1. isolated neutral Be–V atom pair, lowest electronic state found: scalar-relativistic r2SCAN E_HOMO at R = 0.7 Å -2.71 eV, E_HOMO at R = 0.8 Å -2.98 eV, E_HOMO at R = 0.9 Å -3.33 eV, E_HOMO at R = 1 Å -3.70 eV, E_HOMO at R = 1.1 Å -4.07 eV, E_HOMO at R = 1.2 Å -4.41 eV